Computed values

MgO (space group P63/mmc), holes / r2SCAN + SOC / Seebeck coefficient at 300 K (doping 1e+18 per cm³) 670 μV/K / Seebeck coefficient at 300 K (doping 1e+19 per cm³) 472 μV/K / Seebeck coefficient at 300 K (doping 1e+20 per cm³) 278 μV/K / Seebeck coefficient at 300 K (doping 1e+21 per cm³) 119 μV/K